crystal, symmetry, system, method, remark, result, observed
anatase titanium dioxide, No. 141, "(110) face, film thickness 5.3 Å", WC, doubtful: it includes the strain energy of another functional's geometry, E_surf 1.0 J/m², "TiO2 (anatase, I41/amd): mean surface energy 0.74 J/m² (anhydrous surface)"
WMo2Co2, No. 107, "(110) face, film thickness 4.4 Å", GGA-PBEsol, -, electronic DOS in a window of about ±0.2 eV centered on the Fermi energy 1.050 states/eV per atom; maximum local spin moment 0.000 μB, -
Sr2TiRuO6, No. 225, "Ru-site Al (Al_Ru), sublattice concentration 1/4", r2SCAN meta-GGA, -, near-E_F spin polarization -99.23 %; cell spin magnetic moment 7 μB; maximum local spin moment 1.389 μB, -
KNaTeBr6, No. 149, "(11-20) face, film thickness 14.7 Å", HISS, -, computed bandgap 2.5 eV, -
RbScO2, -, "(110) slab, ca. 10 Å thick, in the ordered crystal's own setting, outermost Rb sites occupied by Cs", DFT-LDA, -, electron affinity (EA) 1.7 eV, -
ordered Rb0.5K0.5BiO2, No. 5, "(100) face, film thickness 9.8 Å", GGA-PBEsol, -, ionization potential (IP) 5.2 eV, -
TiPdAu, No. 107, "(100) face, film thickness 8.3 Å", HSE06 hybrid DFT, doubtful: it includes the strain energy of another functional's geometry, E_surf 2.2 J/m², -
CdSiN2, No. 33, -, HISS, -, computed width of the largest electronic gap close to E_F 3.545 eV; computed gap between the highest occupied and lowest unoccupied levels 3.545 eV, -
K2HgTe2, No. 12, "(110) face, film thickness 14.6 Å", HISS, -, ionization potential (IP) 4.1 eV, -
SnGe8C, No. 8, "neutral Ge vacancy (V_Ge) (site 5 of 8), 30-atom host supercell", GFN1-xTB (tight binding), "doubtful: the cells may differ in a second way, such as a distortion that only some of them made, so their differences needn't come from the stated change", electronic DOS in a window of about ±0.4 eV centered on the Fermi energy 0.324 states/eV per atom, -
Rb2ReCl6, No. 225, -, HSE06 hybrid DFT, not the ground state, enthalpy of formation -1.5 eV atom⁻¹, -
Hf3ZnO, No. 63, "(110) face, film thickness 6.4 Å", r2SCAN+D3(BJ)-ATM, -, E_surf 2.3 J/m², -
ordered AlAs0.6Sb0.4, No. 160, "neutral Al-on-Sb antisite (Al_Sb) (site 2 of 2), 40-atom host supercell", mBEEF, doubtful, computed width of the largest electronic gap close to E_F 0.326 eV, -
SrAg5Se4, No. 71, "neutral Se vacancy (V_Se) (4-fold site), 30-site supercell, all Δμ = 0 relative to the elemental phases", GGA-PBEsol, -, E_form 1.4 eV, -
Hf3Zr3In, No. 176, "Zr-site Ti (Ti_Zr), sublattice concentration 1/12", optB88-vdW, -, electronic DOS in a window of about ±0.4 eV centered on the Fermi energy 1.079 states/eV per atom, -
La4PdZn, No. 124, "(101) face, film thickness 4.7 Å", WC, -, work function φ 2.1 eV, -
Fe3PtNi4, No. 166, "neutral Pt vacancy (V_Pt), 32-site supercell, all Δμ = 0 relative to the elemental phases", GGA-PBEsol, -, E_form 2.6 eV, -
Ba3Mg2, No. 123, -, r2SCAN+rVV10, -, average volume per atom 46 Å^3/atom, -
Sr2Ir4SnSb3, No. 115, "neutral Sb vacancy (V_Sb) (4-fold site), 30-site supercell, all Δμ = 0 relative to the elemental phases", HSE06 hybrid DFT, doubtful: it includes the strain energy of another functional's geometry, E_form 3.1 eV, -
Hf3NiSi3, C2/m, "Ge substituting for Si (next to 7 Hf, 1 Ni and 1 Si), 1 in 18", r2SCAN meta-GGA, -, substitution energy E_sub 0.4 eV, -
Au2Cu8Ge, No. 12, -, GGA-PBEsol, -, θ_D from elastic constants 262.8 K, -
InZnBr3, No. 1, "neutral Zn-on-In antisite (Zn_In) (site 2 of 2), 30-atom host supercell", MS-B86bl, -, cell spin magnetic moment 1 μB; maximum local spin moment 0.362 μB, -
InAu2Sb, Pmmn, "Pb substituting for In, 25% Pb", r2SCAN+rVV10, -, electronic DOS in a window of about ±0.4 eV centered on the Fermi energy 0.379 states/eV per atom, -
Ga2TeS, P-3m1, "sheet, 2 layers", r2SCAN+D3(BJ), -, ionization potential (IP) 5.5 eV, -